Computed values

compound	symmetry	functional	Cd–As nearest-neighbor distance [Å]	Cd–Br nearest-neighbor distance [Å]	Cd–I nearest-neighbor distance [Å]
Cd$_3$AsI$_2$Br	#6	r2SCAN+rVV10	2.54	2.64	2.93